Calculated properties

Mg3NiO4 (R-3m) by r2SCAN -> bulk modulus 178 GPa
rhombohedral Bi1 Cu1 P2 Te6 (#148) by r²SCAN+rVV10 -> bulk modulus 26 GPa
monoclinic Mo4 Nb5 Ti2 (#12) by r2SCAN -> bulk modulus 184 GPa
orthorhombic As1 Sc2 Se1 (#74) by r2SCAN -> bulk modulus 89 GPa
ScHf2Sn (P4/mmm) by r2SCAN -> bulk modulus 98 GPa
rhombohedral Ag1 Rh1 S2 (#166) by r²SCAN+rVV10 -> bulk modulus 103 GPa
rhombohedral C1 Sc5 (#166) by r2SCAN -> bulk modulus 68 GPa
orthorhombic O6 Sn1 Ti2 (#60) by r2SCAN -> bulk modulus 220 GPa
hexagonal N1 Si1 Ti2 (#194) by r2SCAN -> bulk modulus 193 GPa
2H-LiTaS2 by r²SCAN+rVV10 -> bulk modulus 95 GPa
CsErCdTe3 (Cmcm) by r²SCAN+rVV10 -> bulk modulus 23 GPa
rhombohedral Co15 Ho2 Ni2 (#166) by r2SCAN -> bulk modulus 161 GPa